Simulation summary

crystal	space group	case	method	remark	result
2H-InAgO2	P6_3/mmc	-	HSE06	-	bulk modulus K 122 GPa
PtN2	Pa-3	(001) biaxial strain, ε = +1.6%	r²SCAN	-	conduction-band effective mass 0.49 m₀
Cs4Cu2PSb	Amm2	-	evGW@r2SCAN	-	calculated bandgap 2.06 eV
TaW3Cu2	Cmmm	ε_[010] = +3%, uniaxial	r²SCAN	-	a-axis length 3.214 Å; unit-cell parameter b 4.402 Å; c 12.83 Å; ρ_calc 15.72 g/cm3; average nearest-neighbor distance 2.644 Å; d_min(Cu–first shell) 2.616 Å
La3TiAl2O9	P-3m1	(11-20) biaxial strain, ε = +1.5%	r²SCAN	-	calculated bandgap 0.00 eV
Y2Ge3Si2	C2/m	-	LDA	-	density of states within about 0.2 eV of the Fermi energy 0.287 states/eV per atom
TiNb2Mn3	P4/mmm	-	vdW-DF	doubtful: the average over energy may be far from the value at the Fermi level itself, and can even change the other way	density of states within about 0.2 eV of the Fermi energy 0.729 states/eV per atom
WSBr4	P-1	-	HSE06+D3(BJ)	-	calculated smallest direct gap 2.252 eV; median optical excitation energy 5.184 eV